Formula; Symmetry; Method; Bulk modulus B [GPa]
Ta2V3B6; Cmmm, orthorhombic; r2SCAN; 291
Zr2Fe3Ge; P63/mmc; r2SCAN; 135